Calculated properties

Formula	Space group	Theory	Result
ScNiPdZn	F-43m	r2SCAN	bare intraband plasma frequency ħω_p 6.29 eV; ħω of the lowest plasmon 5.73 eV; localised surface plasmon Q factor (−ε$_{1}$/ε$_{2}$) for 633 nm light 0.40; absorptance averaged over the solar spectrum in the opaque limit 36 %; T$_{vis}$ of a 10 nm film 39 %; ⟨ε$_{2}$^inter⟩ (800–2500 nm) 17
orthorhombic Pd$_{2}$PtGa	#69	r2SCAN	bare intraband plasma frequency ħω_p 4.17 eV; lowest of the three principal unscreened plasma energies 4.11 eV; absorptance averaged over the solar spectrum in the opaque limit 39 %; T$_{vis}$ of a 10 nm film 17 %; hyperbolic window width 0.00 eV; ⟨ε$_{2}$^inter⟩ (800–2500 nm) 36
Sr2Y3Te6	C2/m	r2SCAN+rVV10	bare intraband plasma frequency ħω_p 2.54 eV; lowest of the three principal unscreened plasma energies 2.22 eV; ħω of the lowest plasmon 1.00 eV; interband absorption edge 2.46 eV; width of the transparent region above the plasmon frequency 1.46 eV; absorptance averaged over the solar spectrum in the opaque limit 74 %
Y5MgSe6	C2/m	r2SCAN	bare intraband plasma frequency ħω_p 3.41 eV; lowest of the three principal unscreened plasma energies 2.92 eV; ħω of the lowest plasmon 2.54 eV; width of the transparent region above the plasmon frequency 0.00 eV; localised surface plasmon Q factor (−ε$_{1}$/ε$_{2}$) for 633 nm light 1.7; absorptance averaged over the solar spectrum in the opaque limit 39 %